Calculated properties

hexagonal close-packed elemental ruthenium, (0001) surface, slab thickness = 8.6 Å by DFT (PBEsol) => surface energy 3.08 J/m2
LiCo2GaO4 [C2/m, no. 12], (010) surface, slab thickness = 4.2 Å by DFT (PBEsol) => surface energy 1.37 J/m2